First-principles data

r²SCAN run on Zr4In2N (I41/amd) finished: formation energy = -0.83 eV atom⁻¹
r²SCAN run on W8La3BaSi8C4 (P4/mmm, no. 123) finished: formation energy = -0.35 eV atom⁻¹
r²SCAN run on CuSi2P3 (Cc, no. 9) finished: formation energy = -0.27 eV atom⁻¹
r2SCAN+rVV10 run on K3TlNbO3F3 (R3c) finished: formation energy = -2.60 eV atom⁻¹
r²SCAN run on La2TiN3 (Immm) finished: formation energy = -1.55 eV atom⁻¹
r²SCAN run on Hf8PdGe4Te8 (R-3m, no. 166) finished: formation energy = -0.82 eV atom⁻¹
r2SCANh run on IrTa7Nb7ReO40 (P1) finished: formation energy = -2.71 eV atom⁻¹
r²SCAN run on IrCr3Cd2S8 (P4_332, no. 212) finished: formation energy = -0.90 eV atom⁻¹
r2SCAN+rVV10 run on KTeO3F (P2_1/c, no. 14) finished: formation energy = -1.69 eV atom⁻¹
r2SCAN+rVV10 run on cadmium tin arsenide (CdSnAs2) (Pbam, no. 55) finished: formation energy = -0.14 eV atom⁻¹ [expt.: CdSnAs2 (I-42d): formation enthalpy = -60.7 kJ/mol]
r²SCAN run on nickel oxide (NiO) (Fm-3m, no. 225) finished: formation energy = -1.17 eV atom⁻¹ [expt.: formation enthalpy = -244 kJ/mol (298 K)]
r2SCAN+rVV10 run on SnLa2O (P4/nmm, no. 129) finished: formation energy = -2.12 eV atom⁻¹
r²SCAN run on TlNb3O8 (Immm) finished: formation energy = -2.65 eV atom⁻¹
r²SCAN run on Ho14Si3As13 (P-6m2) finished: formation energy = -1.61 eV atom⁻¹
r2SCAN+rVV10 run on W3Ba4O12 (R-3m, no. 166) finished: formation energy = -2.90 eV atom⁻¹
r²SCAN run on NiAlIO6 (P42nm) finished: formation energy = -1.38 eV atom⁻¹
r²SCAN run on Na6Ba3Zr26N39 (P3) finished: formation energy = -1.61 eV atom⁻¹
HSE06 run on ordered inverse spinel zinc orthostannate (P4_122, no. 91) finished: formation energy = -1.60 eV atom⁻¹
r2SCAN+rVV10 run on CuY2CsTe2Se2 (P3m1, no. 156) finished: formation energy = -1.49 eV atom⁻¹
r²SCAN run on V3HfNiNa3O12 (Ia-3, no. 206) finished: formation energy = -2.58 eV atom⁻¹
r²SCAN run on Mg26O25 (P4/mmm, no. 123) finished: formation energy = -2.89 eV atom⁻¹
r2SCAN+rVV10 run on VMn4S5 (I4/m, no. 87) finished: formation energy = -1.12 eV atom⁻¹
r2SCAN+rVV10 run on BaSrBiInS5 (Cmc21) finished: formation energy = -1.49 eV atom⁻¹
r²SCAN run on germanium arsenide (GeAs) (C2/m, no. 12) finished: formation energy = -0.06 eV atom⁻¹